Calculated properties

(Zn, Sn) co-doped layered hexagonal GaN with 12.5% Zn and 12.5% Sn on the cation sites, layers held flat, cell and ions relaxed to zero stress, single Ga36Zn6Sn6N48 SQS cell
functional: HSE06 on r²SCAN+rVV10 geometries
remark: this method missed its lab check
computed band gap (counting any defect levels): 1.70 eV

bilayer of BiTeBr (Te-Bi-Br from the bottom) in AbC AcB stacking, sites labeled bottom to top, uppercase for anions and lowercase for cations
functional: HSE06 on r²SCAN+rVV10 geometries
remark: not checked against measurements
computed band gap: 1.45 eV

rock salt AlN with P on 4.17% of the anion sites, σ = 0, Al48P2N46 supercell
functional: r²SCAN+rVV10
remark: the same calculation in HSE06 missed its lab check
computed band gap (counting any defect levels): 3.22 eV

Na-substituted SrTiO3 perovskite (2 Na replacing Sr, 1 O vacancy, 8-f.u. cell), most stable configuration found, fully relaxed cell, P1 symmetry
functional: DD-PBE0 on r²SCAN+rVV10 geometries
remark: not checked against measurements; its symmetry isn't settled
computed band gap: 3.46 eV

polar orthorhombic (Pca21) HfO2 with Sr on 6.25% of the cation sites and Ta on 12.5% of the cation sites, cell and ions relaxed to zero stress, single Hf26Ta4Sr2O64 SQS cell
functional: DFT-HSE06
remark: not checked against measurements
computed band gap (counting any defect levels): 5.29 eV

wurtzite AlN with Ca on 8.33% of the cation sites and Hf on 8.33% of the cation sites, (0001) film at +1% biaxial strain, one quasi-random Al40Ca4Hf4N48 cell, uniform polarization reversal through the layered hexagonal structure
functional: HSE06 on r²SCAN+rVV10 geometries
computed band gap (at the transition state): 2.91 eV

antipolar orthorhombic (Pbca) HfO2 with La on 6.25% of the cation sites, compensating vacancies on 1.56% of the O sites and uncompensated vacancies on 3.12% of the O sites, stress-free, one quasi-random Hf30La2O61 cell
functional: DFT-PBEsol
remark: not checked against measurements
computed band gap (counting any defect levels): 0.47 eV

(Mg, Ge) co-doped layered hexagonal AlN with 4.17% Mg and 4.17% Ge on the cation sites, layers held flat, cell and ions relaxed to zero stress, single Al44Mg2Ge2N48 SQS cell
functional: HSE06 on r²SCAN+rVV10 geometries
remark: this method missed its lab check
computed band gap (counting any defect levels): 4.11 eV